First-principles data

bare a-Al2O3 surface, surface Al atom (bonded to 3 O, and to C of the adsorbate; 0.2 Å below the adsorbate-free surface's top heavy atom) beside reacted GaMe3 (split into C2H6Ga (on O) and CH3 (on Al)), surface coverage 0.90 nm⁻² by HSE06 ΔSCF on r2SCAN+rVV10 geometries (remark: its lab check passed, but had no case like this; one small patch, and a learned potential made the glass; other products may be lower) → EB(Al 2p3/2) − EB(substrate Al 2p3/2) -1.01 eV
clean monoclinic HfO2(-111) slab, Al atom (bonded to 3 C, and to O of the surface) of intact adsorbed AlMe3, surface coverage 0.76 nm⁻² by PBEsol ΔSCF on r2SCAN+rVV10 geometries (remark: not checked against measurements) → Al 2p3/2 XPS binding energy relative to that of Al with 3 C neighbours in trimethylaluminium vapour -1.89 eV
bare AlN(10-10), surface Al atom (bonded to 3 N, and to N of the adsorbate; level with the adsorbate-free surface's top heavy atom) beside reacted SiH3(NMe2) (split into C2H8NSi (on Al and N) and H (on Al)), coverage 1.08 per nm² by r2SCAN ΔSCF on r2SCAN+rVV10 geometries (remark: its lab check passed, but had no case like this; other products may be lower) → EB(Al 2p3/2) − EB(substrate Al 2p3/2) 0.24 eV, Al 2p3/2 initial-state shift vs. the substrate line 0.09 eV, Al 2p3/2 final-state shift vs. the substrate line 0.15 eV
pristine TiN(100), Al atom (in C4H10Al; bonded to 2 C, and to N and Ti of the surface) of the adsorbed product of the step AlEt3 → AlEt2* + Et*, surface coverage 0.86 nm⁻² by r2SCAN ΔSCF on r2SCAN+rVV10 geometries (remark: not checked against measurements; the product may have lower forms) → core-level Al 2p3/2 binding-energy shift (relative to Al bonded to 3 C in gaseous AlEt3, after adding the adsorbate-free surface's work function) -3.74 eV, initial-state part of the Al 2p3/2 shift (relative to Al bonded to 3 C in gaseous AlEt3, after adding the adsorbate-free surface's work function) -0.59 eV, final-state (screening) part of the Al 2p3/2 shift (relative to Al bonded to 3 C in gaseous AlEt3, after adding the adsorbate-free surface's work function) -3.15 eV
bare Pt(111), Al atom (bonded to 9 Pt of the surface) of the adsorbed product of the step AlMe2* → AlMe* + Me* (earlier: AlMe3 monomer dissociates at its bond to Me), coverage 0.94 per nm² by PBEsol ΔSCF on r2SCAN+rVV10 geometries (remark: not checked against measurements; one Me had left the Al atom beforehand, which the equation doesn't show; the program warned about the relaxation's electronic state; the product may have lower forms) → core-level Al 2p3/2 binding-energy shift (relative to Al bonded to 3 C in gaseous AlMe3, after adding the adsorbate-free surface's work function) -0.72 eV
hexagonal La2O3(0001) hydroxylated to 10.0 OH groups/nm², Al atom (in CH3Al; bonded to C, and to 3 O of the surface) of the adsorbed product of the step O-H* + O-AlMe2* → (O)2AlMe* + CH4 (earlier: AlMe3 monomer binds at O-H and loses Me as CH4), surface coverage 0.83 nm⁻² by PBEsol ΔSCF on r2SCAN+rVV10 geometries (remark: not checked against measurements; one of several forms of this termination; the surface is metastable, as it has a lower form; the product may have lower forms; a little less sure, as it converged slowly) → Al 2p3/2 XPS binding energy relative to that of Al with 3 C neighbours in trimethylaluminium vapour -3.17 eV